Q: What does DFT (r2SCAN) give for Au15 Cu30 Rb14 (space group P4/mmm)?
A: The theoretical density is 7.57 g/cc, the decomposition energy (negative if stable) is 60 meV atom⁻¹, the energy of cohesion is 3.13 eV/atom and the Fermi-level density of states is 0.16 per eV per atom.

Task: estimate the DFT (r2SCAN) result for Cs2 Mo3 O12 Ti1 (space group C2).
Answer: theoretical density 3.69 g/cc, decomposition energy (negative if stable) 24 meV atom⁻¹ and energy of cohesion 5.55 eV/atom

Task: estimate the DFT (r2SCAN) result for O12 Pb1 Sn1 Sr2 Ti4 (space group Pmm2).
Answer: theoretical density 5.58 g/cc, decomposition energy (negative if stable) 29 meV atom⁻¹ and energy of cohesion 6.10 eV/atom

Task: estimate the DFT (r2SCAN) result for Cu3As (space group P63/mmc).
Answer: theoretical density 8.60 g/cc, energy of cohesion 3.58 eV/atom and Fermi-level density of states 0.236 per eV per atom
In the lab, Cu3As (domeykite, I-43d) shows a density of 7.86 g/cm³ (calculated from X-ray cell).

Task: estimate the vdW-DF-cx result for LuSe2 (space group Immm).
Answer: theoretical density 8.15 g/cc, decomposition energy (negative if stable) 30 meV atom⁻¹ and Fermi-level density of states 0.32 per eV per atom

Task: estimate the DFT (r2SCAN) result for Al6 Mn1 (space group Cmcm).
Answer: theoretical density 3.39 g/cc, decomposition energy (negative if stable) 16 meV atom⁻¹, energy of cohesion 3.66 eV/atom and Fermi-level density of states 0.30 per eV per atom
Measurements on Al6 Mn1 (Cmcm) find a density of 3.3065 g/cm³ (single crystal, contains slight Zn, Zn0.03Mn0.96Al6, X-ray density).

Task: estimate the DFT (r2SCAN) result for ScRe2B4 (space group Immm).
Answer: theoretical density 11.09 g/cc, decomposition energy (negative if stable) 85 meV atom⁻¹, energy of cohesion 6.80 eV/atom and Fermi-level density of states 0.40 per eV per atom

Q: What does DFT (r2SCAN) give for ordered Mg$_{0.75}$Zn$_{0.25}$O (space group Pm-3m)?
A: The theoretical density is 4.46 g/cc, the decomposition energy (negative if stable) is 22 meV atom⁻¹ and the energy of cohesion is 4.86 eV/atom.

Q: What does DFT (r2SCAN) give for Br6 Cd1 Cs2 Hg1 (space group Fm-3m)?
A: The theoretical density is 5.08 g/cc, the decomposition energy (negative if stable) is 29 meV atom⁻¹ and the energy of cohesion is 2.41 eV/atom.

Q: What does DFT (r2SCAN) give for SnS2 (space group Fd-3m)?
A: The theoretical density is 4.27 g/cc, the decomposition energy (negative if stable) is -79 meV atom⁻¹ and the energy of cohesion is 3.54 eV/atom.
Experiment gives SnS2 (P-3m1) a density of 4.6 g/cm³ (specific gravity relative to water) and a cohesive energy of 3.49 eV per atom (heats of formation).

Q: What does DFT (r2SCAN) give for C1 N4 Ta5 (space group P-6m2)?
A: The theoretical density is 14.82 g/cc, the decomposition energy (negative if stable) is 88 meV atom⁻¹, the energy of cohesion is 7.79 eV/atom and the Fermi-level density of states is 0.23 per eV per atom.

Task: estimate the DFT (r2SCAN) result for Pd1 Si3 Tm2 (space group P6/mmm).
Answer: theoretical density 7.83 g/cc, decomposition energy (negative if stable) -55 meV atom⁻¹ and Fermi-level density of states 0.33 per eV per atom